DFT results

With DFT (r2SCAN), we obtain for YIn2AlSe6 [C2/c, #15] a bandgap (r2SCAN, SOC not included) of 1.61 eV.

Calculations on CsAcO2 [R-3m] with DFT (r2SCAN) yield a bandgap (r2SCAN, SOC not included) of 2.85 eV.

With DFT (r2SCAN), we obtain for KIn(SeO3)2 [Pnma, #62] a bandgap (r2SCAN, SOC not included) of 3.87 eV.

With DFT (r2SCAN), we obtain for Bi3SBr7 [P3m1, #156] a bandgap (r2SCAN, SOC not included) of 2.59 eV.

With DFT (r2SCAN), we obtain for NaSrAlH6 [F-43m, #216] a bandgap (r2SCAN, SOC not included) of 3.18 eV.

Calculations on LiCdTeI [R3m, #160] with DFT (r2SCAN) yield a bandgap (r2SCAN, SOC not included) of 1.94 eV.

With DFT (r2SCAN), we obtain for K4Mo2O6S2·3H2O [C2/c, #15] a bandgap (r2SCAN, SOC not included) of 3.59 eV.

Calculations on Cs3Au2F [Cmcm, #63] with DFT (r2SCAN) yield a bandgap (r2SCAN, SOC not included) of 2.51 eV.

With DFT (r2SCAN), we obtain for K2SrSnCl6 [R3, #146] a bandgap (r2SCAN, SOC not included) of 4.10 eV.

Calculations on SrAgVO4 [P2_1/m, #11] with DFT (r2SCAN) yield a bandgap (r2SCAN, SOC not included) of 2.90 eV.

With DFT (r2SCAN), we obtain for SrGeN2 [C2/c, #15] a bandgap (r2SCAN, SOC not included) of 2.87 eV.

Calculations on Ag5BiS4 [Pmmn, #59] with DFT (r2SCAN) yield a bandgap (r2SCAN, SOC not included) of 0.25 eV.